Simulation summary

- Co2CrAl (Fm-3m): r2SCAN meta-GGA rms group velocity of electrons at the Fermi energy 2.63 10⁵ m/s, plasma energy along the a direction 2.87 eV, b-axis plasma frequency 2.87 eV, c-axis plasma frequency 2.87 eV
- Fe2Co3Ga (P-3m1): r2SCAN meta-GGA rms group velocity of electrons at the Fermi energy 8.06 10⁵ m/s, plasma energy along the a direction 5.68 eV, b-axis plasma frequency 5.68 eV, c-axis plasma frequency 4.52 eV
- RhCuBe2 (P4/mmm): r2SCAN meta-GGA rms group velocity of electrons at the Fermi energy 7.80 10⁵ m/s, plasma energy along the a direction 7.21 eV, b-axis plasma frequency 7.21 eV, c-axis plasma frequency 5.52 eV
- Ag5Al4 (P-1): r2SCAN meta-GGA rms group velocity of electrons at the Fermi energy 10.75 10⁵ m/s, plasma energy along the a direction 5.79 eV, b-axis plasma frequency 5.70 eV, c-axis plasma frequency 6.28 eV
- C15 ZrCo2 (Fd-3m): r2SCAN meta-GGA rms group velocity of electrons at the Fermi energy 2.99 10⁵ m/s, plasma energy along the a direction 3.21 eV, b-axis plasma frequency 3.21 eV, c-axis plasma frequency 3.21 eV
- Co4Al3Si (P4/mmm): r2SCAN meta-GGA rms group velocity of electrons at the Fermi energy 5.37 10⁵ m/s, plasma energy along the a direction 4.40 eV, b-axis plasma frequency 4.40 eV, c-axis plasma frequency 4.59 eV
- Ca2Rh12Sb7 (P-6): r2SCAN meta-GGA rms group velocity of electrons at the Fermi energy 1.77 10⁵ m/s, plasma energy along the a direction 1.69 eV, b-axis plasma frequency 1.69 eV, c-axis plasma frequency 1.95 eV
- Mn6Co5Ge (Imm2): r2SCAN meta-GGA rms group velocity of electrons at the Fermi energy 2.61 10⁵ m/s, plasma energy along the a direction 2.68 eV, b-axis plasma frequency 2.19 eV, c-axis plasma frequency 2.27 eV